Simulation summary

* YHfZn4 (Pmmm): r2SCAN shear modulus μ 59.1 GPa, Young's modulus E 147 GPa, negative ratio of transverse to axial strain 0.24, theoretical density 8.13 g/cm³, bulk modulus 93.5 GPa, elastic anisotropy index Aᵁ 0.43
* AlGaNi4 (C2/m): r2SCAN ε″ (interband, 3 eV) 8.6, ε″ (interband, 5 eV) 9.3
* IrBi2SrO6 (P2_1/c): r2SCAN energy offset ΔE to the next same-spin valence band 0.09 eV
* AuTiHf (P4/nmm): r2SCAN occupation n_5d per Hf atom 3.1, occupied Hf 5d band center relative to the Fermi level -2.20 eV, occupation n_3d per Ti atom 2.9, occupied Ti 3d band center relative to the Fermi level -1.11 eV, occupation n_5d per Au atom 9.5, occupied Au 5d band center relative to the Fermi level -5.40 eV